First-principles data

cubic Sm$_{3}$Ga$_{5}$O$_{12}$ (SmGG) [Ia-3d, No. 230] by r2SCAN → rms displacement along one axis at 0 K (Sm) 0.030 Å, rms displacement along one axis at 0 K (Ga) 0.035 Å, rms displacement along one axis at 0 K (O) 0.052 Å
spinel cadmium dichromium tetraoxide [Fd-3m, No. 227] by r2SCAN+U → rms displacement along one axis at 0 K (Cd) 0.036 Å, rms displacement along one axis at 0 K (Cr) 0.036 Å, rms displacement along one axis at 0 K (O) 0.051 Å
Rb2LiVO4 [Cmc21] by r2SCAN → rms displacement along one axis at 0 K (Rb) 0.053 Å, rms displacement along one axis at 0 K (Li) 0.082 Å, rms displacement along one axis at 0 K (V) 0.044 Å, rms displacement along one axis at 0 K (O) 0.070 Å
orthorhombic ZnBa$_{2}$Sb$_{2}$ [Cmc2$_{1}$, No. 36] by r2SCAN+rVV10 → rms displacement along one axis at 0 K (Ba) 0.042 Å, rms displacement along one axis at 0 K (Zn) 0.055 Å, rms displacement along one axis at 0 K (Sb) 0.041 Å
ε-Cu3Sn [Pmmn] by r2SCAN → rms displacement along one axis at 0 K (Cu) 0.048 Å, rms displacement along one axis at 0 K (Sn) 0.037 Å
orthorhombic Fe$_{2}$CuSr$_{3}$O$_{8}$ [Pmm2, No. 25] by r2SCAN+U → rms displacement along one axis at 0 K (Sr) 0.039 Å, rms displacement along one axis at 0 K (Cu) 0.038 Å, rms displacement along one axis at 0 K (Fe) 0.036 Å, rms displacement along one axis at 0 K (O) 0.063 Å
hexagonal InMnLa$_{3}$S$_{7}$ [P6$_{3}$, No. 173] by r2SCAN → rms displacement along one axis at 0 K (La) 0.038 Å, rms displacement along one axis at 0 K (Mn) 0.051 Å, rms displacement along one axis at 0 K (In) 0.041 Å, rms displacement along one axis at 0 K (S) 0.053 Å
LaCrSbO6 [Cc] by r2SCAN+U → rms displacement along one axis at 0 K (La) 0.036 Å, rms displacement along one axis at 0 K (Cr) 0.037 Å, rms displacement along one axis at 0 K (Sb) 0.031 Å, rms displacement along one axis at 0 K (O) 0.057 Å
orthorhombic Dy$_{2}$OS$_{2}$ [Pnma, No. 62] by r2SCAN → rms displacement along one axis at 0 K (Dy) 0.033 Å, rms displacement along one axis at 0 K (O) 0.052 Å, rms displacement along one axis at 0 K (S) 0.051 Å
Ho(OH)2Cl [P21/m] by r2SCAN+rVV10 → rms displacement along one axis at 0 K (Ho) 0.032 Å, rms displacement along one axis at 0 K (O) 0.057 Å, rms displacement along one axis at 0 K (H) 0.139 Å, rms displacement along one axis at 0 K (Cl) 0.056 Å
orthorhombic Cu$_{2}$SiS$_{3}$ [Fdd2, No. 43] by r2SCAN → rms displacement along one axis at 0 K (Cu) 0.053 Å, rms displacement along one axis at 0 K (Si) 0.048 Å, rms displacement along one axis at 0 K (S) 0.049 Å
Mg2Cr3TiS8 [R-3m] by r2SCAN → rms displacement along one axis at 0 K (Mg) 0.057 Å, rms displacement along one axis at 0 K (Cr) 0.043 Å, rms displacement along one axis at 0 K (Ti) 0.047 Å, rms displacement along one axis at 0 K (S) 0.050 Å